{"compound": "MoSeTe", "space_group": "Pm", "method": "r2SCAN+rVV10", "remark": "doubtful: it includes the strain energy of another functional's geometry", "heat of formation [eV/atom]": -0.44}